Relaxed structures from a DFT study of Fe on Si's site at the 90° Shockley partial in Si (Fd-3m)

They can include metastable forms and reference structures, such as a clean host or a free molecule. Learned potentials proposed many of the starting structures, and made any amorphous part.

The defect in the dipole's cell (FeSi575, charge +2, net moment 2 μB), relaxed in r2SCAN:
576
Lattice="18.8433 -18.9121 -0.0004 21.0148 18.9121 -0.0003 0 0 15.3992" pbc="T T T"
Si 16.437 -12.999 0.044
Si 23.076 -12.993 0.046
Si 18.656 -12.211 0.038
Si 25.252 -12.159 0.038
Si 11.925 -9.855 0.031
Si 14.163 -9.054 -0.001
Si 9.708 -5.79 0.047
Si 30.71 5.788 0.046
Si 32.939 6.656 0.048
Si 26.258 9.06 0.003
Si 28.497 9.857 0.034
Si 15.153 12.203 0.005
Si 21.757 12.212 0.037
Si 17.337 13.009 0.031
Si 23.973 12.997 0.047
Si 20.998 -16.154 0.1
Si 16.528 -15.362 0.082
Si 7.478 -6.656 0.052
Si 9.698 -3.374 0.068
Si 31.774 -2.853 0.11
Si 5.07 -2.751 0.108
Si 37.866 -0.398 0.149
Si 35.322 2.744 0.088
Si 8.646 2.896 0.13
Si 30.712 3.368 0.066
Si 4.337 3.565 0.102
Si 17.229 15.364 0.085
Si 23.87 15.359 0.089
Si 19.409 16.165 0.087
Si 2.475 0.4 0.188
Si 35.563 0.377 0.173
Si 4.734 -0.395 0.26
Si 31.284 -0.586 0.548
Si 9.09 0.618 0.533
Si 11.361 0.626 1.423
Si 29.045 -0.62 1.499
Si 15.749 -0.396 1.691
Si 24.648 0.415 1.74
Si 26.365 -5.929 1.849
Si 26.424 -3.593 1.82
Si 13.151 -3.476 1.824
Si 19.9 -3.541 1.831
Si 28.633 -2.905 1.802
Si 15.451 -2.743 1.819
Si 22.134 -2.736 1.825
Si 22.399 -0.383 1.776
Si 18.013 0.393 1.754
Si 18.288 2.744 1.815
Si 24.964 2.76 1.838
Si 11.775 2.91 1.781
Si 20.524 3.547 1.828
Si 13.99 3.598 1.798
Si 14.051 5.938 1.838
Si 15.288 -9.841 1.928
Si 21.939 -9.847 1.919
Si 28.518 -9.797 1.866
Si 17.52 -9.058 1.917
Si 24.136 -9.042 1.909
Si 30.739 -6.786 1.861
Si 17.557 -6.692 1.876
Si 24.159 -6.697 1.871
Si 13.085 -5.857 1.879
Si 19.789 -5.903 1.869
Si 27.257 3.507 1.857
Si 20.634 5.909 1.867
Si 27.332 5.88 1.896
Si 16.256 6.711 1.856
Si 22.866 6.699 1.878
Si 9.684 6.799 1.86
Si 16.277 9.06 1.89
Si 22.902 9.065 1.918
Si 11.904 9.811 1.864
Si 25.133 9.849 1.931
Si 18.477 9.855 1.91
Si 18.438 12.212 1.949
Si 17.672 -16.147 2.013
Si 19.878 -15.357 2.014
Si 13.082 -13.019 1.978
Si 19.772 -12.998 1.969
Si 15.309 -12.213 1.965
Si 21.974 -12.205 1.963
Si 10.814 -9.028 1.958
Si 10.828 -6.623 1.96
Si 32.916 -5.971 1.951
Si 6.323 -5.889 1.983
Si 32.853 -3.64 2.013
Si 6.248 -3.516 2.019
Si 34.985 -2.754 2.025
Si 8.47 -2.651 2.029
Si 31.946 2.662 2.03
Si 5.434 2.766 2.037
Si 34.169 3.522 2.01
Si 7.566 3.659 2.042
Si 7.503 5.991 1.97
Si 29.594 6.628 1.962
Si 29.61 9.033 1.96
Si 25.111 12.22 1.967
Si 20.639 13.004 1.962
Si 20.527 15.364 2.005
Si 22.729 16.152 2.018
Si 1.379 -0.402 2.091
Si 38.969 0.401 2.071
Si 34.596 -0.409 2.182
Si 5.805 0.419 2.206
Si 8.085 -0.315 2.392
Si 32.324 0.331 2.391
Si 12.377 -0.306 3.419
Si 28.041 0.32 3.477
Si 25.751 -0.393 3.623
Si 14.674 0.405 3.593
Si 29.647 -3.745 3.744
Si 25.422 -2.738 3.734
Si 12.028 -2.649 3.741
Si 19.081 -0.398 3.694
Si 21.332 0.41 3.706
Si 14.998 2.751 3.718
Si 17.22 3.539 3.741
Si 10.771 3.756 3.732
Si 18.632 -9.842 3.848
Si 25.221 -9.826 3.839
Si 14.166 -9.051 3.85
Si 20.848 -9.051 3.839
Si 27.42 -9.05 3.792
Si 14.197 -6.669 3.809
Si 20.882 -6.689 3.799
Si 27.424 -6.73 3.777
Si 29.644 -6.05 3.774
Si 16.451 -5.904 3.797
Si 23.096 -5.887 3.791
Si 16.553 -3.539 3.752
Si 23.202 -3.528 3.754
Si 18.813 -2.752 3.753
Si 28.394 2.665 3.76
Si 21.607 2.763 3.757
Si 23.865 3.554 3.766
Si 17.323 5.899 3.779
Si 23.971 5.917 3.805
Si 10.776 6.061 3.774
Si 12.997 6.739 3.769
Si 19.54 6.696 3.794
Si 26.222 6.688 3.822
Si 13.001 9.059 3.79
Si 19.573 9.057 3.831
Si 15.2 9.835 3.825
Si 21.789 9.849 3.845
Si 20.995 -16.154 3.947
Si 16.548 -15.351 3.936
Si 16.446 -12.989 3.896
Si 23.074 -12.994 3.895
Si 18.663 -12.205 3.889
Si 25.25 -12.161 3.887
Si 11.927 -9.85 3.883
Si 7.479 -6.657 3.903
Si 9.709 -5.79 3.898
Si 9.698 -3.374 3.919
Si 35.348 2.76 3.947
Si 30.724 3.386 3.922
Si 30.714 5.799 3.9
Si 32.945 6.663 3.9
Si 26.256 9.066 3.856
Si 28.497 9.856 3.886
Si 15.171 12.169 3.867
Si 21.756 12.213 3.882
Si 17.347 13 3.882
Si 23.973 12.998 3.895
Si 17.243 15.355 3.934
Si 23.871 15.36 3.935
Si 19.423 16.161 3.941
Si 31.776 -2.879 3.952
Si 5.07 -2.75 3.954
Si 37.94 -0.393 4.025
Si 2.466 0.398 4.023
Si 8.645 2.894 3.98
Si 4.335 3.563 3.95
Si 4.728 -0.395 4.1
Si 35.686 0.405 4.074
Si 31.331 -0.606 4.378
Si 9.088 0.616 4.384
Si 29.076 -0.61 5.32
Si 11.359 0.625 5.274
Si 15.749 -0.396 5.546
Si 28.65 -2.894 5.644
Si 22.425 -0.383 5.62
Si 18.013 0.394 5.615
Si 24.687 0.408 5.573
Si 11.774 2.909 5.632
Si 28.518 -9.799 5.715
Si 30.739 -6.787 5.708
Si 17.558 -6.691 5.727
Si 24.164 -6.692 5.72
Si 13.085 -5.857 5.73
Si 19.791 -5.901 5.72
Si 26.37 -5.922 5.696
Si 26.436 -3.583 5.663
Si 13.151 -3.476 5.675
Si 19.903 -3.539 5.682
Si 15.451 -2.743 5.672
Si 22.138 -2.734 5.675
Si 18.286 2.747 5.668
Si 24.977 2.755 5.682
Si 20.522 3.549 5.684
Si 27.274 3.492 5.689
Si 13.988 3.597 5.651
Si 14.051 5.938 5.693
Si 20.632 5.911 5.72
Si 27.338 5.87 5.739
Si 16.259 6.701 5.71
Si 22.864 6.701 5.733
Si 9.682 6.797 5.709
Si 16.283 9.046 5.746
Si 11.903 9.81 5.712
Si 13.086 -13.017 5.829
Si 19.777 -12.994 5.821
Si 15.313 -12.211 5.816
Si 21.978 -12.201 5.814
Si 15.29 -9.839 5.779
Si 21.942 -9.844 5.769
Si 17.522 -9.057 5.769
Si 10.814 -9.028 5.81
Si 24.14 -9.038 5.759
Si 10.828 -6.623 5.812
Si 32.923 -5.985 5.796
Si 6.321 -5.885 5.831
Si 7.502 5.989 5.82
Si 29.598 6.625 5.818
Si 29.611 9.031 5.814
Si 22.9 9.067 5.769
Si 18.482 9.849 5.76
Si 25.131 9.851 5.784
Si 18.449 12.204 5.799
Si 25.108 12.223 5.818
Si 20.647 13 5.813
Si 17.687 -16.142 5.868
Si 19.889 -15.352 5.867
Si 32.865 -3.656 5.852
Si 6.245 -3.513 5.869
Si 34.996 -2.762 5.867
Si 8.468 -2.65 5.879
Si 39.026 0.411 5.938
Si 31.958 2.656 5.879
Si 5.43 2.765 5.888
Si 34.178 3.523 5.863
Si 7.563 3.657 5.891
Si 20.541 15.359 5.855
Si 22.74 16.151 5.869
Si 1.413 -0.4 5.95
Si 34.635 -0.414 6.024
Si 5.794 0.417 6.055
Si 8.078 -0.314 6.241
Si 32.364 0.322 6.217
Si 12.373 -0.307 7.269
Si 28.074 0.33 7.32
Si 14.667 0.404 7.444
Si 19.103 -0.398 7.547
Si 25.782 -0.39 7.47
Si 27.422 -9.047 7.641
Si 20.887 -6.686 7.65
Si 27.428 -6.727 7.624
Si 29.647 -6.047 7.621
Si 16.452 -5.904 7.648
Si 23.102 -5.883 7.641
Si 29.659 -3.744 7.586
Si 16.556 -3.538 7.603
Si 23.211 -3.524 7.602
Si 18.819 -2.751 7.605
Si 25.433 -2.732 7.579
Si 12.026 -2.649 7.591
Si 21.368 0.406 7.561
Si 14.996 2.749 7.569
Si 28.404 2.67 7.605
Si 21.617 2.761 7.606
Si 17.218 3.539 7.594
Si 23.877 3.545 7.614
Si 10.77 3.758 7.582
Si 17.324 5.898 7.635
Si 10.775 6.064 7.625
Si 12.995 6.747 7.622
Si 19.539 6.697 7.647
Si 12.998 9.07 7.645
Si 16.449 -12.99 7.747
Si 23.076 -12.992 7.747
Si 18.665 -12.204 7.741
Si 25.252 -12.159 7.738
Si 11.928 -9.853 7.734
Si 18.635 -9.841 7.699
Si 25.223 -9.823 7.689
Si 14.166 -9.052 7.7
Si 20.851 -9.048 7.69
Si 14.198 -6.67 7.66
Si 9.707 -5.789 7.747
Si 23.975 5.911 7.654
Si 26.227 6.679 7.668
Si 19.574 9.058 7.685
Si 26.257 9.061 7.704
Si 15.202 9.831 7.675
Si 21.788 9.85 7.698
Si 28.495 9.862 7.732
Si 15.178 12.164 7.713
Si 21.757 12.213 7.737
Si 17.355 12.993 7.728
Si 23.973 12.999 7.749
Si 20.998 -16.153 7.803
Si 16.552 -15.351 7.788
Si 7.476 -6.653 7.751
Si 9.696 -3.373 7.769
Si 31.794 -2.896 7.783
Si 5.07 -2.749 7.809
Si 35.355 2.752 7.797
Si 8.643 2.896 7.83
Si 30.738 3.359 7.784
Si 4.337 3.565 7.803
Si 30.721 5.783 7.754
Si 32.946 6.658 7.751
Si 17.26 15.344 7.772
Si 23.87 15.361 7.791
Si 19.435 16.159 7.786
Si 37.964 -0.394 7.867
Si 2.473 0.4 7.892
Si 35.721 0.401 7.912
Si 4.732 -0.394 7.961
Si 31.397 -0.619 8.205
Si 9.084 0.617 8.233
Si 11.356 0.625 9.123
Si 29.148 -0.605 9.151
Si 15.748 -0.397 9.392
Si 24.753 0.398 9.447
Si 26.378 -5.913 9.544
Si 26.448 -3.576 9.507
Si 13.15 -3.476 9.524
Si 19.911 -3.538 9.533
Si 28.66 -2.873 9.48
Si 15.45 -2.743 9.52
Si 22.151 -2.733 9.527
Si 22.466 -0.385 9.484
Si 18.011 0.394 9.457
Si 18.289 2.745 9.516
Si 24.989 2.751 9.536
Si 11.773 2.908 9.482
Si 20.524 3.549 9.53
Si 27.283 3.486 9.54
Si 13.987 3.597 9.5
Si 14.05 5.937 9.541
Si 15.286 -9.848 9.629
Si 21.945 -9.842 9.62
Si 28.52 -9.79 9.566
Si 17.519 -9.061 9.618
Si 24.143 -9.033 9.609
Si 30.737 -6.761 9.566
Si 17.559 -6.693 9.577
Si 24.171 -6.687 9.57
Si 32.931 -5.994 9.643
Si 13.085 -5.856 9.579
Si 19.793 -5.901 9.57
Si 20.634 5.91 9.569
Si 27.342 5.867 9.589
Si 16.257 6.706 9.563
Si 22.866 6.7 9.58
Si 9.684 6.804 9.561
Si 16.28 9.053 9.602
Si 22.902 9.065 9.619
Si 11.901 9.829 9.569
Si 25.132 9.849 9.632
Si 18.48 9.851 9.613
Si 17.681 -16.146 9.724
Si 19.884 -15.354 9.72
Si 13.076 -13.042 9.678
Si 19.777 -12.995 9.673
Si 15.304 -12.225 9.666
Si 21.978 -12.199 9.666
Si 10.814 -9.026 9.658
Si 10.828 -6.622 9.66
Si 6.322 -5.887 9.683
Si 32.881 -3.667 9.684
Si 6.246 -3.514 9.721
Si 35.016 -2.776 9.7
Si 8.468 -2.65 9.73
Si 31.953 2.572 9.747
Si 5.434 2.768 9.739
Si 34.164 3.486 9.714
Si 7.566 3.661 9.743
Si 7.504 5.994 9.671
Si 29.596 6.638 9.655
Si 29.609 9.039 9.656
Si 18.444 12.207 9.655
Si 25.109 12.221 9.668
Si 20.643 13.002 9.667
Si 20.533 15.36 9.712
Si 22.734 16.152 9.724
Si 1.398 -0.4 9.813
Si 34.68 -0.43 9.845
Si 39 0.404 9.809
Si 5.801 0.42 9.91
Si 8.082 -0.314 10.094
Si 32.414 0.19 10.112
Si 12.374 -0.307 11.117
Si 28.24 0.313 11.217
Si 25.878 -0.412 11.346
Si 14.669 0.405 11.291
Si 29.705 -3.614 11.445
Si 25.456 -2.742 11.438
Si 12.026 -2.649 11.44
Si 19.093 -0.399 11.387
Si 21.352 0.407 11.392
Si 14.997 2.749 11.417
Si 17.219 3.539 11.442
Si 10.771 3.758 11.431
Si 18.632 -9.844 11.548
Si 25.238 -9.804 11.539
Si 14.166 -9.051 11.549
Si 20.849 -9.049 11.539
Si 27.439 -9.013 11.491
Si 14.198 -6.669 11.508
Si 20.889 -6.687 11.499
Si 27.456 -6.681 11.475
Si 29.676 -5.957 11.477
Si 16.451 -5.904 11.496
Si 23.106 -5.883 11.491
Si 16.555 -3.539 11.451
Si 23.223 -3.522 11.455
Si 18.817 -2.751 11.45
Si 28.424 2.677 11.458
Si 21.616 2.761 11.452
Si 23.877 3.548 11.459
Si 17.324 5.898 11.484
Si 23.975 5.913 11.501
Si 10.776 6.063 11.473
Si 12.996 6.744 11.469
Si 19.539 6.698 11.496
Si 26.227 6.68 11.515
Si 12.999 9.066 11.49
Si 19.573 9.059 11.536
Si 15.196 9.842 11.531
Si 21.789 9.85 11.547
Si 16.537 -15.362 11.64
Si 16.44 -12.999 11.598
Si 23.083 -12.984 11.596
Si 18.658 -12.208 11.591
Si 25.26 -12.144 11.588
Si 11.93 -9.85 11.581
Si 7.478 -6.656 11.602
Si 9.708 -5.789 11.597
Si 9.697 -3.374 11.618
Si 31.864 -2.729 11.558
Si 30.73 3.405 11.6
Si 30.718 5.812 11.585
Si 32.946 6.663 11.595
Si 26.258 9.061 11.553
Si 28.496 9.858 11.583
Si 15.166 12.18 11.577
Si 21.756 12.212 11.587
Si 17.346 12.998 11.585
Si 23.973 12.998 11.598
Si 17.239 15.349 11.635
Si 23.87 15.359 11.642
Si 19.418 16.159 11.645
Si 21.002 -16.15 11.653
Si 5.069 -2.749 11.659
Si 37.921 -0.399 11.743
Si 2.474 0.402 11.743
Si 35.337 2.733 11.652
Si 8.645 2.895 11.68
Si 4.34 3.57 11.653
Fe 30.95 -0.599 11.828
Si 4.732 -0.394 11.811
Si 35.648 0.374 11.8
Si 9.088 0.618 12.084
Si 11.359 0.626 12.973
Si 15.747 -0.397 13.24
Si 29.096 -0.538 13.274
Si 22.44 -0.386 13.305
Si 18.011 0.393 13.303
Si 24.713 0.402 13.253
Si 11.774 2.909 13.331
Si 13.989 3.597 13.349
Si 28.52 -9.789 13.413
Si 30.734 -6.766 13.402
Si 17.555 -6.697 13.426
Si 24.172 -6.686 13.421
Si 13.085 -5.857 13.428
Si 19.789 -5.904 13.418
Si 26.381 -5.911 13.402
Si 26.459 -3.573 13.377
Si 13.151 -3.476 13.373
Si 19.906 -3.541 13.378
Si 28.672 -2.848 13.383
Si 15.45 -2.743 13.368
Si 22.144 -2.735 13.371
Si 18.288 2.745 13.364
Si 24.983 2.751 13.378
Si 20.524 3.548 13.378
Si 27.278 3.488 13.386
Si 14.051 5.937 13.39
Si 20.634 5.91 13.418
Si 27.34 5.868 13.435
Si 16.257 6.706 13.411
Si 22.866 6.7 13.428
Si 9.684 6.805 13.408
Si 11.902 9.826 13.406
Si 13.059 -13.051 13.526
Si 19.776 -12.995 13.521
Si 15.291 -12.233 13.514
Si 21.978 -12.199 13.514
Si 15.28 -9.854 13.478
Si 21.945 -9.842 13.468
Si 17.514 -9.065 13.467
Si 10.814 -9.028 13.507
Si 24.144 -9.032 13.459
Si 10.828 -6.623 13.51
Si 6.322 -5.887 13.532
Si 32.897 -5.925 13.48
Si 32.831 -3.569 13.53
Si 31.879 2.601 13.547
Si 7.505 5.994 13.519
Si 29.598 6.628 13.508
Si 29.61 9.033 13.509
Si 16.279 9.053 13.451
Si 22.902 9.065 13.468
Si 25.133 9.849 13.481
Si 18.478 9.853 13.464
Si 18.441 12.21 13.506
Si 25.11 12.22 13.517
Si 20.642 13.001 13.517
Si 17.68 -16.147 13.57
Si 19.883 -15.354 13.568
Si 6.247 -3.515 13.57
Si 8.469 -2.65 13.58
Si 34.983 -2.749 13.562
Si 5.435 2.768 13.588
Si 34.126 3.473 13.555
Si 7.567 3.662 13.591
Si 20.529 15.359 13.562
Si 22.731 16.151 13.573
Si 1.397 -0.401 13.66
Si 34.419 -0.442 13.668
Si 39 0.404 13.654
Si 31.969 0.191 13.777
Si 5.803 0.42 13.759
Si 8.084 -0.314 13.943
Si 12.376 -0.307 14.967
Si 14.67 0.404 15.14
Si 27.953 0.362 15.117
Si 19.093 -0.399 15.233
Si 25.7 -0.395 15.201
Si 21.352 0.407 15.237
Si 27.422 -9.047 15.342
Si 20.881 -6.692 15.348
Si 27.427 -6.728 15.329
Si 29.647 -6.05 15.327
Si 16.45 -5.905 15.345
Si 23.096 -5.889 15.34
Si 29.658 -3.747 15.309
Si 16.555 -3.54 15.3
Si 23.201 -3.531 15.304
Si 18.816 -2.752 15.299
Si 25.421 -2.743 15.288
Si 12.027 -2.649 15.29
Si 14.998 2.749 15.266
Si 28.372 2.69 15.332
Si 21.614 2.76 15.3
Si 17.22 3.538 15.291
Si 23.874 3.548 15.306
Si 10.772 3.76 15.28
Si 17.324 5.897 15.332
Si 23.975 5.912 15.349
Si 10.777 6.066 15.322
Si 12.996 6.748 15.316
Si 19.54 6.697 15.345
Si 12.997 9.071 15.335
Si 18.629 -9.847 15.397
Si 25.223 -9.824 15.389
Si 20.846 -9.053 15.387
Si 14.197 -6.671 15.357
Si 26.227 6.68 15.364
Si 19.573 9.058 15.384
Si 21.789 9.849 15.396
Si 15.19 9.859 15.368
